PBEsol predicts that the lanthanum molybdenum oxide LaMoO4 in I41/a, no. 88 has a formation enthalpy of -2.68 eV per atom.
HSE06+D3 gives Sb4S3Se2Te in P3m1 (-0.75% uniaxial strain along [1-100]) a cell volume per atom of 26.8 Å3/atom.
When YCo5 (P6/mmm) is measured, the saturation moment per atom is 1.35 μB. PBEsol predicts that YCo5 in P6/mmm has a net magnetization of 1.18 Bohr magnetons per atom.
optB88-vdW+SOC gives the uranium palladium germanide UPdGe in P-62m, no. 189 a net magnetization of 0.72 Bohr magnetons per atom.